First-principles data

r²SCAN+rVV10 run on Al3B5N8 (Amm2, no. 38), at 6 GPa (remark: doubtful) finished: average electron effective mass = 0.60 m₀
PET-OMat-S+D3(BJ) (machine-learned potential) run on TaNb2Bi3 (Cm, no. 8) finished: lowest zone-center optical phonon frequency (negative if imaginary) = 48.44 1/cm
DFT-PBE run on PbFCl-type SrFCl finished: ρ = 3.852 g/cm3, average nearest-neighbor distance = 2.721 Å, cell parameter a = 4.166 Å, cell length c = 7.056 Å, average nearest-neighbor distance at the 4-coordinate Sr site = 2.517 Å [lab value: a = 4.129 Å (PbFCl type)]
WC run on tantalum disulfide (TaS2), isolated sheet finished: lowest zone-center optical phonon frequency (negative if imaginary) = 224.3 1/cm